We ran DFT-LDA on Mg₂BaSeS₂ (space group Immm) (+3% uniaxial strain parallel to [001]) and found that its calculated minimum vertical band gap is 1.448 eV.

When MnSiO₃ (space group R3̄) is calculated with DFT (PBEsol), the calculated minimum vertical band gap is 2.193 eV.